ordered Ba0.5Sr0.5HfO3 (space group Fm-3m) was studied in HSE06@PBE (remark: doubtful: the cell's symmetry or starting geometry may have kept it from a lower structure), where its calculated smallest direct gap equals 5.438 eV.

Within PBE+D3, BiAuH2F2 (space group R3m) is found to have a lowest optical phonon at the zone centre (negative if imaginary) of -507.3 cm⁻¹.

Within WC, an atomically thin sheet of CaH4O4Zn (biaxially strained in plane by +0.5%) is found to have a calculated band gap of 2.9 eV.

Within DFT (PBE), Ba2Mn2OSb2 (space group P63/mmc) (remark: doubtful) is found to have a density of states within about 0.4 eV of the Fermi level of 0.342 states/eV per atom.